DFT results

PdNiGeSi (110) (space group Pmm2) (4.7 Å film) was studied in MACE-MPA-0 (machine-learned potential), where its γ_surf equals 0.66 J/m^2.